## Cd2 Mg1 S1 Se2 (space group Cmc21)
r²SCAN+rVV10 results
one-dimensional rms displacement of Mg atoms at 298 K: 0.127 angstrom
one-dimensional rms displacement of Cd atoms at 298 K: 0.141 angstrom
one-dimensional rms displacement of Se atoms at 298 K: 0.124 angstrom
one-dimensional rms displacement of S atoms at 298 K: 0.119 angstrom

## BaSrF2 (space group R-3m)
r2SCAN results
one-dimensional rms displacement of Ba atoms at 298 K: 0.110 angstrom
one-dimensional rms displacement of Sr atoms at 298 K: 0.120 angstrom
one-dimensional rms displacement of F atoms at 298 K: 0.128 angstrom

## orthorhombic barium metaniobate (space group C2221)
r2SCAN results
one-dimensional rms displacement of Ba atoms at 298 K: 0.098 angstrom
one-dimensional rms displacement of Nb atoms at 298 K: 0.068 angstrom
one-dimensional rms displacement of O atoms at 298 K: 0.088 angstrom

## Ge1 O1 Zr3 (space group Cmcm)
r2SCAN results
one-dimensional rms displacement of Zr atoms at 298 K: 0.063 angstrom
one-dimensional rms displacement of Ge atoms at 298 K: 0.067 angstrom
one-dimensional rms displacement of O atoms at 298 K: 0.074 angstrom

## Co1 O1 Se1 Sr1 (space group P63mc)
r2SCAN results
one-dimensional rms displacement of Sr atoms at 298 K: 0.096 angstrom
one-dimensional rms displacement of Co atoms at 298 K: 0.096 angstrom
one-dimensional rms displacement of O atoms at 298 K: 0.100 angstrom
one-dimensional rms displacement of Se atoms at 298 K: 0.093 angstrom

## As2 Co1 O7 Sr1 (space group P21/c)
r²SCAN+U results
one-dimensional rms displacement of Sr atoms at 298 K: 0.093 angstrom
one-dimensional rms displacement of Co atoms at 298 K: 0.087 angstrom
one-dimensional rms displacement of As atoms at 298 K: 0.077 angstrom
one-dimensional rms displacement of O atoms at 298 K: 0.102 angstrom

## copper(II) aluminate (space group Cm)
r2SCAN results
one-dimensional rms displacement of Cu atoms at 298 K: 0.076 angstrom
one-dimensional rms displacement of Al atoms at 298 K: 0.063 angstrom
one-dimensional rms displacement of O atoms at 298 K: 0.069 angstrom

## F6 Li1 Na1 Si1 (space group P312)
r2SCAN results
one-dimensional rms displacement of Na atoms at 298 K: 0.119 angstrom
one-dimensional rms displacement of Li atoms at 298 K: 0.130 angstrom
one-dimensional rms displacement of Si atoms at 298 K: 0.094 angstrom
one-dimensional rms displacement of F atoms at 298 K: 0.119 angstrom

## As2 Cr2 Sr1 (space group I4/mmm)
r2SCAN results
one-dimensional rms displacement of Sr atoms at 298 K: 0.105 angstrom
one-dimensional rms displacement of Cr atoms at 298 K: 0.097 angstrom
one-dimensional rms displacement of As atoms at 298 K: 0.096 angstrom

## CsAgCl2 (space group P4/nmm)
r²SCAN+rVV10 results
one-dimensional rms displacement of Cs atoms at 298 K: 0.182 angstrom
one-dimensional rms displacement of Ag atoms at 298 K: 0.192 angstrom
one-dimensional rms displacement of Cl atoms at 298 K: 0.198 angstrom

## Cr1 Cs2 F6 (space group Fm-3m)
r²SCAN+U results
one-dimensional rms displacement of Cs atoms at 298 K: 0.165 angstrom
one-dimensional rms displacement of Cr atoms at 298 K: 0.146 angstrom
one-dimensional rms displacement of F atoms at 298 K: 0.180 angstrom

## N5 Y4 Zr1 (space group I4/m)
r2SCAN results
one-dimensional rms displacement of Y atoms at 298 K: 0.055 angstrom
one-dimensional rms displacement of Zr atoms at 298 K: 0.065 angstrom
one-dimensional rms displacement of N atoms at 298 K: 0.068 angstrom

## Cu1 O6 Pt1 Sr3 (space group C2/c)
r2SCAN results
one-dimensional rms displacement of Sr atoms at 298 K: 0.077 angstrom
one-dimensional rms displacement of Cu atoms at 298 K: 0.077 angstrom
one-dimensional rms displacement of Pt atoms at 298 K: 0.056 angstrom
one-dimensional rms displacement of O atoms at 298 K: 0.085 angstrom

## In2 Se2 Te2 Zn1 (space group P1)
r²SCAN+rVV10 results
one-dimensional rms displacement of Zn atoms at 298 K: 0.129 angstrom
one-dimensional rms displacement of In atoms at 298 K: 0.122 angstrom
one-dimensional rms displacement of Te atoms at 298 K: 0.116 angstrom
one-dimensional rms displacement of Se atoms at 298 K: 0.117 angstrom

## Al8 Fe4 Sc1 (space group I4/mmm)
r2SCAN results
one-dimensional rms displacement of Sc atoms at 298 K: 0.080 angstrom
one-dimensional rms displacement of Fe atoms at 298 K: 0.063 angstrom
one-dimensional rms displacement of Al atoms at 298 K: 0.074 angstrom

## Na1 O6 Ru1 Sr3 (space group R-3c)
r2SCAN results
one-dimensional rms displacement of Na atoms at 298 K: 0.094 angstrom
one-dimensional rms displacement of Sr atoms at 298 K: 0.077 angstrom
one-dimensional rms displacement of Ru atoms at 298 K: 0.058 angstrom
one-dimensional rms displacement of O atoms at 298 K: 0.083 angstrom

## MnInCrO4 (space group Imma)
r²SCAN+U results
one-dimensional rms displacement of Mn atoms at 298 K: 0.076 angstrom
one-dimensional rms displacement of In atoms at 298 K: 0.067 angstrom
one-dimensional rms displacement of Cr atoms at 298 K: 0.061 angstrom
one-dimensional rms displacement of O atoms at 298 K: 0.073 angstrom

## Ca1 Mn2 O5 S2 Sr3 (space group I-4m2)
r2SCAN results
one-dimensional rms displacement of Sr atoms at 298 K: 0.085 angstrom
one-dimensional rms displacement of Ca atoms at 298 K: 0.109 angstrom
one-dimensional rms displacement of Mn atoms at 298 K: 0.062 angstrom
one-dimensional rms displacement of O atoms at 298 K: 0.089 angstrom
one-dimensional rms displacement of S atoms at 298 K: 0.105 angstrom

## cadmium monoxide (space group P63/mmc)
r2SCAN results
one-dimensional rms displacement of Cd atoms at 298 K: 0.096 angstrom
one-dimensional rms displacement of O atoms at 298 K: 0.100 angstrom

## barium orthotellurate (space group R-3)
r2SCAN results
one-dimensional rms displacement of Ba atoms at 298 K: 0.097 angstrom
one-dimensional rms displacement of Te atoms at 298 K: 0.078 angstrom
one-dimensional rms displacement of O atoms at 298 K: 0.110 angstrom

## Cl2 Li1 Rb1 (space group Cmcm)
r²SCAN+rVV10 results
one-dimensional rms displacement of Rb atoms at 298 K: 0.159 angstrom
one-dimensional rms displacement of Li atoms at 298 K: 0.155 angstrom
one-dimensional rms displacement of Cl atoms at 298 K: 0.163 angstrom

## Au1 La1 O3 (space group Pbcm)
r2SCAN results
one-dimensional rms displacement of La atoms at 298 K: 0.072 angstrom
one-dimensional rms displacement of Au atoms at 298 K: 0.068 angstrom
one-dimensional rms displacement of O atoms at 298 K: 0.087 angstrom

## Cu2 Hf1 S1 Se1 Te1 (space group C2/m)
r2SCAN results
one-dimensional rms displacement of Cu atoms at 298 K: 0.117 angstrom
one-dimensional rms displacement of Hf atoms at 298 K: 0.089 angstrom
one-dimensional rms displacement of Te atoms at 298 K: 0.088 angstrom
one-dimensional rms displacement of Se atoms at 298 K: 0.101 angstrom
one-dimensional rms displacement of S atoms at 298 K: 0.097 angstrom

## Cs1 O8 P2 Sb1 (space group P-3)
r2SCAN results
one-dimensional rms displacement of Cs atoms at 298 K: 0.145 angstrom
one-dimensional rms displacement of Sb atoms at 298 K: 0.077 angstrom
one-dimensional rms displacement of P atoms at 298 K: 0.081 angstrom
one-dimensional rms displacement of O atoms at 298 K: 0.106 angstrom

## BaSrAuP (space group F-43m)
r²SCAN+rVV10 results
one-dimensional rms displacement of Ba atoms at 298 K: 0.110 angstrom
one-dimensional rms displacement of Sr atoms at 298 K: 0.117 angstrom
one-dimensional rms displacement of Au atoms at 298 K: 0.138 angstrom
one-dimensional rms displacement of P atoms at 298 K: 0.108 angstrom

## Au2 Sr3 (space group R-3)
r2SCAN results
one-dimensional rms displacement of Sr atoms at 298 K: 0.134 angstrom
one-dimensional rms displacement of Au atoms at 298 K: 0.148 angstrom

## Ir1 Nb1 Sn1 (space group F-43m)
r2SCAN results
one-dimensional rms displacement of Nb atoms at 298 K: 0.058 angstrom
one-dimensional rms displacement of Ir atoms at 298 K: 0.058 angstrom
one-dimensional rms displacement of Sn atoms at 298 K: 0.063 angstrom

## Ca5 S6 Sn1 (space group C2/m)
r2SCAN results
one-dimensional rms displacement of Ca atoms at 298 K: 0.094 angstrom
one-dimensional rms displacement of Sn atoms at 298 K: 0.107 angstrom
one-dimensional rms displacement of S atoms at 298 K: 0.094 angstrom

## MgCdSe2 (space group Pc)
r²SCAN+rVV10 results
one-dimensional rms displacement of Mg atoms at 298 K: 0.142 angstrom
one-dimensional rms displacement of Cd atoms at 298 K: 0.149 angstrom
one-dimensional rms displacement of Se atoms at 298 K: 0.132 angstrom

## Al1 Ir1 La1 O6 (space group P-31c)
r2SCAN results
one-dimensional rms displacement of La atoms at 298 K: 0.085 angstrom
one-dimensional rms displacement of Al atoms at 298 K: 0.072 angstrom
one-dimensional rms displacement of Ir atoms at 298 K: 0.062 angstrom
one-dimensional rms displacement of O atoms at 298 K: 0.087 angstrom

## In2 Mo1 O8 Sb1 (space group Cmmm)
r²SCAN+U results
one-dimensional rms displacement of In atoms at 298 K: 0.062 angstrom
one-dimensional rms displacement of Mo atoms at 298 K: 0.057 angstrom
one-dimensional rms displacement of Sb atoms at 298 K: 0.055 angstrom
one-dimensional rms displacement of O atoms at 298 K: 0.077 angstrom

## Hf2 In1 O12 P3 (space group R-3c)
r2SCAN results
one-dimensional rms displacement of In atoms at 298 K: 0.216 angstrom
one-dimensional rms displacement of Hf atoms at 298 K: 0.065 angstrom
one-dimensional rms displacement of P atoms at 298 K: 0.072 angstrom
one-dimensional rms displacement of O atoms at 298 K: 0.117 angstrom